When ScPS2Te2 [C2] is calculated with PBE+D3(BJ), the mean Sc-site bond distance (CN = 2) is 2.504 Å.